DFT results

α-cristobalite SiO2(101) with 4.9 single silanols per nm², band of the Ga-O stretch of O bonded to Ga and Hf (mixed with the bend of OH bonded to Hf; the lower in wavenumber of 2 such; 2 modes per cell) at the reacting site after the step Hf-O-H* + GaMe3 → Hf-O-GaMe2* + CH4 (earlier: HfCl4 binds at O-H and loses Cl as HCl, then H2O replaces the grafted group's Cl with OH, releasing HCl (three times)), 1.6 nm² cell / rev-vdW-DF2 (remark: the product may have lower forms) / mean length of the bonds involved in the stretch: 1.938 Å